DFT results

Fe in Fm-3m; DFT (PBEsol) (remark: doubtful); bulk modulus B$_0$ 300 GPa; vs expt.: Fe (Im-3m): bulk modulus 170 GPa (isothermal)